Computed values

Crystal, Case, Method, Remark, Result
Ir(C2H4)2Cp adsorbed on Ir(111) precovered with 1.2 (Cp) per nm², simulation cell of 1.61 nm² in the surface plane, RPBE//rev-vdW-DF2, the same calculation in rev-vdW-DF2 missed its lab check on clean surfaces, formation energy (against Ir(C2H4)2Cp(g)) 0.42 eV
"RhCl(CO)* on CO-precovered Rh(211), 5.6 CO nm⁻²", simulation cell of 1.07 nm² in the surface plane, rev-vdW-DF2, this method missed its lab check on clean surfaces; an adsorbed state may be short-lived, "formation energy (against Rh(s), CH4(g), H2O(g), HCl(g) and H2(g)) 0.10 eV; change in adsorption energy from the clean surface (positive if weaker) 0.54 eV"